Calculated properties

harmonic transition-state theory on RPBE//rev-vdW-DF2 run on the reaction CC(CF3)O* → CF3CO* + C* on Ir(111) finished: log10(k_1/s⁻¹), forward step, T = 200 °C = 6.6, log10(k_1/s⁻¹), forward step, T = 300 °C = 7.7, log10(k_1/s⁻¹), forward step, T = 400 °C = 8.5, log10 of the site-normalized backward rate constant in s⁻¹ at unit coverages, 300 °C = 5.8
ωB97M-V//ωB97X-D3(BJ) run on gas-phase dissociative attachment (e + HfCl3(OAc) → OAc⁻ + HfCl3) (remark: not checked against measurements) finished: thermochemical threshold E_th(0 K) = 2.54 eV